Crystal	Case	Functional	Remark	ΔE_ads relative to the clean surface (positive = weaker adsorption) [eV]
CH3CH2OH on Cp-precovered Ir(111) (1.9 Cp/nm²)	1.61 nm² cell	rev-vdW-DF2	this method missed its lab check on clean surfaces; the layer has a lower arrangement that the search missed; the clean surface's cell may differ in width; it binds differently on the clean surface	0.11
Mo(N(CH3)2)4 adsorbed on Mo(321) pre-covered by 5.4 Al atoms nm⁻²	1.67 nm² cell	rev-vdW-DF2	this method missed its lab check on clean surfaces; an adsorbed state may be short-lived; the clean surface was searched harder than the layer	1.55
Al(C2H5)3 adsorbed on Al-terminated θ-CuAl2(001) precovered with 1.1 iPr-amd per nm²	1.83 nm² cell, iPr-amd: N,N'-diisopropylacetamidinate	rev-vdW-DF2	this method missed its lab check on clean surfaces; the surface itself rearranges; the layer rearranges into a higher form than its reference, and a lower one may exist; the clean surface's cell may differ in width	0.06
NH3/Ru(0001) (methylcyclopentadienyl precoverage 1.9 nm⁻²)	1.59 nm² cell	RPBE//rev-vdW-DF2	the same calculation in rev-vdW-DF2 missed its lab check on clean surfaces; the clean surface's cell may differ in width	0.36